{"compound": "AlNi₂Hf₂Sb", "space_group": "I4̄2d", "method": "r²SCAN+SOC", "remark": "The undoped crystal's own electrons and holes change the coefficient by 10 μV/K or more up to 10¹⁹ per cm³ at 600 K and up to 10²⁰ at 900 K, and the second set's often at heavier doping and lower temperature too. Those values, of which some even have their sign reversed, hang on the gap, and on giving electrons and holes the same relaxation time. HSE06 gives these bands a gap of 0.59 eV", "intrinsic S at room temperature [uV/K]": -429, "intrinsic S at 600 K [uV/K]": -307, "intrinsic S at 900 K [uV/K]": -263}
{"compound": "CuAu-ordered copper indium sulfide", "method": "r²SCAN+SOC", "remark": "The undoped crystal's own electrons and holes change the coefficient by 10 μV/K or more up to 10¹⁹ per cm³ at 600 K and up to 10²⁰ at 900 K, and the second set's often at heavier doping and lower temperature too. Those values, of which some even have their sign reversed, hang on the gap, and on giving electrons and holes the same relaxation time. r2SCAN usually makes a gap too narrow. HSE06 gives these bands a gap of 1.12 eV", "intrinsic S at room temperature [uV/K]": -396, "intrinsic S at 600 K [uV/K]": -182, "intrinsic S at 900 K [uV/K]": -119}
{"compound": "ScAgSeS", "space_group": "R3m", "method": "r²SCAN+SOC", "intrinsic S at 900 K [uV/K]": 29}
{"compound": "HgCdSe2", "space_group": "P3m1", "method": "r²SCAN+SOC", "remark": "The undoped crystal's own electrons and holes change the coefficient by 10 μV/K or more up to 10¹⁹ per cm³ at 300 K, up to 10¹⁹ at 600 K and up to 10²⁰ at 900 K, and the second set's often at heavier doping and lower temperature too. Those values, of which some even have their sign reversed, hang on the gap, and on giving electrons and holes the same relaxation time. r2SCAN usually makes a gap too narrow. HSE06 gives these bands a gap of 0.47 eV", "intrinsic S at room temperature [uV/K]": -118, "intrinsic S at 600 K [uV/K]": -100, "intrinsic S at 900 K [uV/K]": -91}